Calculated properties

formula & symmetry & functional & formation energy [eV/atom] \\
\hline
Ta2NaRbO6 & Amm2, No. 38 & r2SCAN+rVV10 & -2.91 \\